Computed values

r²SCAN-D4//ωB97X-D3(BJ) run on dissociative (e,2e) reaction of gas-phase BCl₂(NSi₂H₆) leading to neutral BCl(NSi₂H₆) and the Cl⁺ ion (remark: not checked against measurements) finished: thermochemical threshold energy at 0 K = 18.00 eV
harmonic transition-state theory on rev-vdW-DF2 run on reaction Ti(N(CH3)2)2(NH2)(Cp)* → Ti(N(CH3)2)(NH2)(Cp)* + N(CH3)2* on N/Ti-terminated TiN(100) (remark: this method missed its lab check on barriers; the barrier may be too low, as DFT didn't follow the whole path) finished: log10 of the forward rate constant in s⁻¹ (200 °C) = 8.2, log10 of the forward rate constant in s⁻¹ (300 °C) = 9.0, log10 of the forward rate constant in s⁻¹ (400 °C) = 9.6, log10 of the backward rate constant in s⁻¹ (300 °C, per site at unit coverages) = 2.1
harmonic transition-state theory on RPBE//rev-vdW-DF2 run on reaction MoO₂(CH₃)I* + H* → MoO₂I* + CH₄* on the Mo(110) surface (remark: the saddle is only one stage's, and another may be higher; DFT didn't follow the whole path) finished: log10 of the forward rate constant in s⁻¹ (200 °C, per site at unit coverages) = 8.7, log10 of the forward rate constant in s⁻¹ (300 °C, per site at unit coverages) = 9.6, log10 of the forward rate constant in s⁻¹ (400 °C, per site at unit coverages) = 10.3
PBEsol ΔSCF on r²SCAN+rVV10 geometries run on bare β-Si3N4(0001), C atom (in C2H3O; bonded to O and C, and to N of the surface) of reacted acetic acid (split into C2H3O (on N and Si) and OH (on Si)), coverage 0.67 per nm² (remark: not checked against measurements; the surface is metastable, as it has a lower form; other products may be lower; less sure, as electrons probably drifted into a level that the hole pulls down) finished: core-level C 1s binding-energy shift (relative to C bonded to 2 O and C in gaseous AcOH) = -1.44 eV
DD-r²SCAN run on InGaZnO₄ [P2/m], Se-on-O substitution (SeO), cation-ordered structure, O site coordinated by 1 Ga + 3 In, average distance 2.15 Å, total magnetic moment 1 μB for q = +1 and 0 μB for q = 0, metastable configuration for q = +1 (remark: one charge is never the lowest (negative U); such barriers missed their lab check, and real ones can be far lower) finished: classical capture barrier from the configuration-coordinate curves (electron capture at charge +1) = 0.58 eV, Marcus capture barrier (electron capture at charge +1) = 0.97 eV, Marcus capture barrier (hole capture at charge 0) = 0.05 eV
r²SCAN-D4//ωB97X-D3(BJ) run on O-atom loss on electron ionization of gaseous MoOCl₃ (products: MoCl₃⁺ + O + 2 e⁻) (remark: not checked against measurements) finished: thermochemical threshold energy at 0 K = 15.07 eV
rev-vdW-DF2 run on O in-diffusion saddle point for the mixed Ni–Si termination of NiSi(111), axes b < a < c, the most weakly bound atom of an adsorbed layer of 5.2 O atoms/nm² (4 per cell), with the others left on the surface, between its most stable site up to 2.15 Å deep and that 2.15 to 4.3 Å deep (remark: the layer reconstructs the surface, and other reconstructions may be lower) finished: largest displacement of a host atom (in the cell, from all its O atoms together) = 1.05 Å, strain energy of the host lattice (in the cell, from all its O atoms together) = 2.86 eV
HSE06 ΔSCF on r²SCAN+rVV10 geometries run on dehydrated amorphous SiO₂ surface exposing strained silicon atoms and bearing 1.4 free OH groups per square nanometer, C atom (in C4F6; bonded to 2 C and F) of reacted hexafluorobutadiene (inserted into a surface Si-O bond), adsorbed at an areal density of 0.69/nm² (remark: its lab check passed, but had no case like this; one small patch, and a learned potential made the glass; the surface is metastable, as it has a lower form; other products may be lower) finished: core-level C 1s binding energy (from the vacuum level of the adsorbate-free surface, calibrated to one measured line) = 293.51 eV
rev-vdW-DF2 run on CH3N(C)CH adsorbed on Ni(111) (remark: this method missed its lab check) finished: formation energy (against CH4(g), NH3(g) and H2(g)) = 3.97 eV
DFT (LDA) run on zinc- and titanium-codoped wurtzite AlN, with 16.7% and 16.7% of cation sites occupied, respectively, (0001) growth plane, +2% biaxial strain, one quasi-random Al₃₂Zn₈Ti₈N₄₈ simulation cell, free of domain walls (remark: not checked against measurements) finished: elastic constant C11 = 313 GPa, elastic constant C12 = 130 GPa, elastic constant C13 = 125 GPa, elastic constant C33 = 222 GPa, elastic constant C44 = 100 GPa
harmonic transition-state theory on rev-vdW-DF2 run on surface dissociation step CH₂NCH* + * → CHNCH* + H* on Al/Co-terminated CoAl(110) (remark: this method missed its lab check on barriers) finished: log10 of the forward rate constant in s⁻¹ (200 °C) = 6.0, log10 of the forward rate constant in s⁻¹ (300 °C) = 7.5, log10 of the forward rate constant in s⁻¹ (400 °C) = 8.5, log10 of the backward rate constant in s⁻¹ (300 °C, per site at unit coverages) = 6.9
PBEsol on HSE06 geometries run on Si₂N₂O [Cmc2₁], Zn-on-Si substitution (ZnSi), charge +1, spin 3/2, about C1 symmetry, nucleus: Si with 1 O at 1.61 Å and 3 N at 1.70 to 1.74 Å, 1.74 Å from the atom with the most spin, mean of 3 alike (remark: not fully relaxed; the isotropic part lacks core polarization) finished: isotropic ²⁹Si hyperfine coupling a = 7.94 MHz, axial ²⁹Si hyperfine coupling b (A∥ = a + 2b) = 0.15 MHz